Computed values

Within ωB97M-V//ωB97X-D3(BJ), gaseous CuCp(C2H4) (name: (cyclopentadienyl)(ethylene)copper) (remark: the ion is at best metastable) is found to have a C 2p component of the MO hosting the attached electron after anion rearrangement of 76 %, a Cu 3d component of the MO hosting the attached electron after anion rearrangement of 9 %, an excess-electron orbital weight outside the occupied shells of the isolated atoms (rearranged anion) of 8 % and an RMS radius of the excess-electron orbital in the rearranged anion of 2.0 Å.

the aqueous half-reaction [CrO2Cl2(OH)]⁻ + H2O + 3 H⁺ + 3 e⁻ ⇌ [CrCl2(OH)2(H2O)2]⁻ was studied in r²SCAN-D4/SMD//B3LYP-D4 with 12 explicit outer waters (remark: the method's mean absolute error on like measurements is 0.30 V; a species often fell apart among outer waters), where its E⁰ vs. standard hydrogen electrode equals 1.10 V.